Calculations on CoFe [P-6m2] with PBEsol yield a formation energy per atom of 0.1 eV per atom. With r²SCAN, we obtain for CsKPtC2 [P2/m] (1 + 1 superlattice) an average distance from Cs to its 9 nearest neighbors of 3.430 angstrom and an average distance from K to its 9 nearest neighbors of 3.440 angstrom. Calculations on a sheet of GeBi2Te4 (two layers, turned 180°, Te over Te) with rev-vdW-DF2 (remark: doubtful) yield an electron work function of 4.4 eV. Calculations on CsLuScCAs [P4mm] (1 + 1 superlattice) with PET-OMAD-S (machine-learned potential) yield a cell volume per atom of 30 Å³/atom. Calculations on a freestanding sheet of TaS2 (two layers, turned 180°, S over S) with PBE+D3(BJ) yield a cell parameter a of 3.307 angstrom, an average nearest-neighbor distance of 2.470 angstrom, a separation of the outermost nuclei along the surface normal of 9.627 angstrom and a spacing d between monolayer centers in the bilayer of 6.484 angstrom. With HSEsol, we obtain for a sheet of InGaTe2 (remark: doubtful) an ionization energy of 5.9 eV. Calculations on MgScAu6 [P-6m2] (1 + 1 superlattice) with MACE-MPA-0 (machine-learned potential) yield a cell volume per atom of 18 Å³/atom. With PBE+D3(BJ), we obtain for 2H-WSe2 [P63/mmc] a CBM effective mass of 0.45 m_e. Calculations on η-AuSn4 [Ccce] with PBEsol yield a DOS near E_F (about ±0.4 eV) of 0.462 states/eV per atom. Calculations on HfMgZn4 [F-43m] (1 + 1 superlattice) with PBEsol (remark: doubtful: it includes the strain energy of another functional's geometry) yield a formation energy per atom of -0.1 eV per atom. Calculations on LaNiC2 [Amm2] with PBE yield a DOS near E_F (about ±0.4 eV) of 0.445 states/eV per atom. Calculations on a freestanding sheet of MoSTe (two layers, parallel, S over Te) with LDA (remark: doubtful) yield an electron work function of 3.5 eV. With PBE, we obtain for HfTiV2C2N2 [P4/mmm] (1 + 1 superlattice) a DOS near E_F (about ±0.4 eV) of 0.568 states/eV per atom. With PBE+D3(BJ), we obtain for a sheet of InSbTe3 a cell parameter a of 4.250 angstrom, an average nearest-neighbor distance of 2.975 angstrom and a separation of the outermost nuclei along the surface normal of 7.133 angstrom. With PBEsol, we obtain for LaYCF [R-3m] (2 + 2 superlattice) a ρ of 6.208 g/cm³, an average nearest-neighbor distance of 2.498 angstrom, a cell parameter a of 3.597 angstrom, a lattice constant c of 37.07 angstrom, an average distance from La to its 6 nearest neighbors of 2.709 angstrom and an average distance from Y to its 6 nearest neighbors of 2.484 angstrom. With PET-OMat-S+D3(BJ) (machine-learned potential), we obtain for Ba3PBi [P63/mmc] a formation energy per atom of -0.9 eV per atom. Calculations on ordered GeS0.5Te0.5 [Cm] with PBEsol yield a formation energy per atom of -0.2 eV per atom. Calculations on Zr3O [P6322] with PBEsol yield a DOS near E_F (about ±0.4 eV) of 0.688 states/eV per atom. Calculations on WSeS [P-3m1] (4 + 4 superlattice) with PBE+D3(BJ) yield a ρ of 8.777 g/cm³, an average nearest-neighbor distance of 2.473 angstrom, a cell parameter a of 3.214 angstrom, a lattice constant c of 24.94 angstrom, an average distance from S to its 3 nearest neighbors of 2.420 angstrom and an average distance from Se to its 3 nearest neighbors of 2.525 angstrom. With PBEsol, we obtain for GaAlNAs [P3m1] a cell volume per atom of 16 Å³/atom. Calculations on MgCd2ZnTe4 [Cm] with PBE yield a cell parameter a of 15.19 angstrom, a unit-cell edge length b of 4.578 angstrom, a lattice constant c of 7.955 angstrom, a ρ of 5.027 g/cm³, an average nearest-neighbor distance of 2.762 angstrom and an angle β between the conventional lattice vectors a and c of 99.93 degrees. With LDA, we obtain for a freestanding sheet of VTe2 (two layers, turned 180°, Te over V) a computed bandgap of 0.0 eV. With r²SCAN, we obtain for TiGaAl2As4 [P-4m2] (remark: doubtful) a DOS near E_F (about ±0.4 eV) of 0.272 states/eV per atom and a spin polarization near the Fermi level of 94.27 %. With LDA, we obtain for a freestanding sheet of MoTe2 (two layers, turned 180°, Te over Mo) an E_vac − E_CBM of 4.1 eV.